Task: estimate the DFT-r2SCAN result for Ni2ErB2 (C2/c, monoclinic).
Answer: elastic stiffness C44 86.3 GPa, elastic stiffness C55 90.9 GPa, elastic stiffness C66 72.1 GPa, elastic stiffness C15 5.1 GPa, elastic stiffness C25 -19.5 GPa and elastic stiffness C35 2.6 GPa

Q: What does DFT-r2SCAN give for In3Pd2Ba (Cmcm, orthorhombic)?
A: The elastic stiffness C44 is 33.9 GPa, the elastic stiffness C55 is 27.3 GPa and the elastic stiffness C66 is 20.5 GPa.

Q: What does DFT-r2SCAN give for Fe4Hf2ScSi4 (C2/m, monoclinic)?
A: The elastic stiffness C44 is 110 GPa, the elastic stiffness C55 is 106 GPa, the elastic stiffness C66 is 120 GPa, the elastic stiffness C15 is 19.4 GPa, the elastic stiffness C25 is -3.7 GPa and the elastic stiffness C35 is -11.9 GPa.

Q: What does r2SCAN+U give for Fe3CoBi4O12 (P1, triclinic)?
A: The elastic stiffness C45 is -4.3 GPa, the elastic stiffness C46 is 0.6 GPa and the elastic stiffness C56 is 23.3 GPa.

Q: What does DFT-r2SCAN give for Al4AuMgGe2 (R-3m, rhombohedral)?
A: The elastic stiffness C11 is 155 GPa, the elastic stiffness C12 is 57.7 GPa, the elastic stiffness C13 is 37.1 GPa, the elastic stiffness C33 is 134 GPa, the elastic stiffness C44 is 28.5 GPa and the elastic stiffness C14 is 4.7 GPa.

Q: What does DFT-r2SCAN give for SrAlSi2 (P-3m1)?
A: The elastic stiffness C11 is 129 GPa, the elastic stiffness C12 is 43.0 GPa, the elastic stiffness C13 is 30.1 GPa, the elastic stiffness C33 is 85.4 GPa, the elastic stiffness C44 is 41.5 GPa and the elastic stiffness C14 is 14.2 GPa.

Q: What does DFT-r2SCAN give for LaNi2In (Pmma)?
A: The elastic stiffness C44 is 34.0 GPa, the elastic stiffness C55 is 5.6 GPa and the elastic stiffness C66 is 66.9 GPa.

Q: What does DFT-r2SCAN give for Y3GeS2 (P-3m1, trigonal)?
A: The elastic stiffness C11 is 148 GPa, the elastic stiffness C12 is 41.5 GPa, the elastic stiffness C13 is 53.4 GPa, the elastic stiffness C33 is 128 GPa, the elastic stiffness C44 is 66.6 GPa and the elastic stiffness C14 is 16.5 GPa.

Task: estimate the DFT-r2SCAN result for Rh4LaO8 (R-3m, rhombohedral).
Answer: elastic stiffness C11 282 GPa, elastic stiffness C12 96.6 GPa, elastic stiffness C13 66.6 GPa, elastic stiffness C33 131 GPa, elastic stiffness C44 39.0 GPa and elastic stiffness C14 -16.9 GPa

Q: What does r2SCAN+rVV10 give for SnBa5S6 (C2/m, monoclinic)?
A: The elastic stiffness C11 is 80.9 GPa, the elastic stiffness C12 is 27.1 GPa, the elastic stiffness C13 is 36.9 GPa, the elastic stiffness C22 is 80.3 GPa, the elastic stiffness C23 is 36.9 GPa and the elastic stiffness C33 is 71.3 GPa.

Task: estimate the DFT-r2SCAN result for Fe6RhIr (P4/mmm).
Answer: elastic stiffness C11 346 GPa, elastic stiffness C12 124 GPa, elastic stiffness C13 166 GPa, elastic stiffness C33 305 GPa, elastic stiffness C44 111 GPa and elastic stiffness C66 67.5 GPa

Task: estimate the DFT-r2SCAN result for MgZn2TeO6 (C2/c).
Answer: elastic stiffness C44 85.8 GPa, elastic stiffness C55 47.5 GPa, elastic stiffness C66 34.8 GPa, elastic stiffness C15 -1.2 GPa, elastic stiffness C25 17.9 GPa and elastic stiffness C35 -21.3 GPa

Q: What does DFT-r2SCAN give for AlYLa2C (P4/mmm, tetragonal)?
A: The elastic stiffness C11 is 121 GPa, the elastic stiffness C12 is 26.4 GPa, the elastic stiffness C13 is 35.9 GPa, the elastic stiffness C33 is 137 GPa, the elastic stiffness C44 is 47.6 GPa and the elastic stiffness C66 is 33.8 GPa.

Q: What does DFT-r2SCAN give for ordered ZrPtSn0.5Ge0.5 (Pm, monoclinic)?
A: The elastic stiffness C44 is 70.3 GPa, the elastic stiffness C55 is 63.3 GPa, the elastic stiffness C66 is 62.7 GPa, the elastic stiffness C15 is 0.1 GPa, the elastic stiffness C25 is 10.8 GPa and the elastic stiffness C35 is -10.8 GPa.

Q: What does DFT-r2SCAN give for Ir6WNb (P-6m2, hexagonal)?
A: The elastic stiffness C11 is 645 GPa, the elastic stiffness C12 is 205 GPa, the elastic stiffness C13 is 210 GPa, the elastic stiffness C33 is 702 GPa and the elastic stiffness C44 is 180 GPa.

Task: estimate the DFT-r2SCAN result for H-type La2Si2O7.
Answer: elastic stiffness C24 2.2 GPa, elastic stiffness C25 4.7 GPa, elastic stiffness C26 -1.4 GPa, elastic stiffness C34 -14.5 GPa, elastic stiffness C35 7.4 GPa and elastic stiffness C36 3.8 GPa

Task: estimate the DFT-r2SCAN result for Ag2Sr2Ge (C2/c, monoclinic).
Answer: elastic stiffness C46 3.3 GPa

Q: What does DFT-r2SCAN give for BiSr6O8 (Fm-3m, cubic)?
A: The elastic stiffness C11 is 161 GPa, the elastic stiffness C12 is 48.2 GPa and the elastic stiffness C44 is 47.7 GPa.

Task: estimate the r2SCAN+rVV10 result for As2O3 (P2_1, monoclinic).
Answer: elastic stiffness C46 2.6 GPa

Task: estimate the r2SCAN+rVV10 result for Sb11S18 (P1, triclinic).
Answer: elastic stiffness C44 10.0 GPa, elastic stiffness C55 16.9 GPa, elastic stiffness C66 15.6 GPa, elastic stiffness C14 -1.0 GPa, elastic stiffness C15 7.4 GPa and elastic stiffness C16 3.3 GPa

Task: estimate the DFT-r2SCAN result for AlGa6La2 (P-3m1, trigonal).
Answer: elastic stiffness C11 124 GPa, elastic stiffness C12 45.2 GPa, elastic stiffness C13 41.9 GPa, elastic stiffness C33 161 GPa, elastic stiffness C44 55.1 GPa and elastic stiffness C14 -9.1 GPa

Task: estimate the DFT-r2SCAN result for ZrYP2 (R-3m, rhombohedral).
Answer: elastic stiffness C11 208 GPa, elastic stiffness C12 56.5 GPa, elastic stiffness C13 79.0 GPa, elastic stiffness C33 189 GPa, elastic stiffness C44 97.2 GPa and elastic stiffness C14 30.3 GPa

Task: estimate the r2SCAN+rVV10 result for SeO2 (Cc) (remark: elastically unstable).
Answer: elastic stiffness C46 -9.5 GPa

Task: estimate the DFT-r2SCAN result for Au3BiO6 (C2/m, monoclinic).
Answer: elastic stiffness C46 29.4 GPa

Task: estimate the DFT-r2SCAN result for InSc2Se4 (Cmcm, orthorhombic).
Answer: elastic stiffness C11 121 GPa, elastic stiffness C12 33.2 GPa, elastic stiffness C13 23.5 GPa, elastic stiffness C22 107 GPa, elastic stiffness C23 41.3 GPa and elastic stiffness C33 102 GPa

Task: estimate the r2SCAN+rVV10 result for Ti2AgTe4 (P-1, triclinic).
Answer: elastic stiffness C45 -1.8 GPa, elastic stiffness C46 0.2 GPa and elastic stiffness C56 4.1 GPa

Q: What does r2SCAN+rVV10 give for C12H12CdO6 (C2/c, monoclinic)?
A: The elastic stiffness C46 is 2.1 GPa.

Q: What does r2SCAN+rVV10 give for HgCdTe2 (Cm)?
A: The elastic stiffness C11 is 68.4 GPa, the elastic stiffness C12 is 28.1 GPa, the elastic stiffness C13 is 32.4 GPa, the elastic stiffness C22 is 65.3 GPa, the elastic stiffness C23 is 35.7 GPa and the elastic stiffness C33 is 60.4 GPa.

Task: estimate the DFT-r2SCAN result for AlAg6 (I4/mmm, tetragonal).
Answer: elastic stiffness C11 151 GPa, elastic stiffness C12 69.4 GPa, elastic stiffness C13 96.9 GPa, elastic stiffness C33 118 GPa, elastic stiffness C44 48.6 GPa and elastic stiffness C66 24.9 GPa

Task: estimate the DFT-r2SCAN result for Nb4Ir5Sb5 (I-4).
Answer: elastic stiffness C16 -9.4 GPa

Q: What does DFT-r2SCAN give for Ru2LaGeSi (I4mm, tetragonal)?
A: The elastic stiffness C11 is 241 GPa, the elastic stiffness C12 is 115 GPa, the elastic stiffness C13 is 71.9 GPa, the elastic stiffness C33 is 163 GPa, the elastic stiffness C44 is 69.4 GPa and the elastic stiffness C66 is 105 GPa.

Task: estimate the DFT-r2SCAN result for Al2CaSe2S2 (Cccm, orthorhombic).
Answer: elastic stiffness C44 8.2 GPa, elastic stiffness C55 26.8 GPa and elastic stiffness C66 25.6 GPa